Simulation summary

When Fm-3m Al(100) on Fm-3m SrS(100) is calculated with r²SCAN+rVV10, the shortest distance across is 2.52 Å and the interface dipole is 1.56 eV.
When MgS0.4375Se0.5625/Hg0.3125Zn0.6875Se on InP(001) is calculated with HSE06+SOC, the electron barrier from the first layer into the second is -1.31 eV, the hole barrier from the first layer into the second is -1.21 eV, the calculated first layer's gap is 3.73 eV and the calculated second layer's gap is 1.21 eV.
When R3̄m RbSmS₂(101̄1) with an I4/mcm Hf₂Si(101) overlayer, lattice match 2 is calculated with r²SCAN+rVV10, the shortest distance across is 2.44 Å and the interface dipole is 1.53 eV.
When P3₁21 GaAsO₄(0001) with a Pm3̄m CuAu₃(111) overlayer is calculated with r²SCAN+rVV10, the shortest distance across is 2.00 Å and the interface dipole is -0.972 eV.
We ran r²SCAN+rVV10 on P4₂/mnm RuO₂(100) with a Fm3̄m Cu(110) overlayer and found that its work of separation is 1.92 J/m², its shortest distance across is 1.93 Å and its contact potential is -1.30 eV.
We ran r²SCAN+rVV10 on Fm3̄m LiF(100) with a Pm3̄m LaMg(100) overlayer (remark: this method failed a lab check: work of separation) and found that its work of separation is 0.348 J/m².
We ran r²SCAN+rVV10 with HSE06 band edges on P-3m1 NiTe2(0001) on Cccm SrGa2Te4(110), fit 2 (remark: this method failed a lab check: a barrier's change between two metals on one substrate) and found that its electron barrier is 0.158 eV and its hole barrier is 0.689 eV.
When an I4/mmm WSi₂(001)/Pmc2₁ AlGaN₂(010) [wurtzite (10-10)] stack is calculated with r²SCAN+rVV10 with HSE06 band edges (remark: this method failed a lab check: a barrier's change between two metals on one substrate), the electron barrier is 1.64 eV and the hole barrier is 2.75 eV.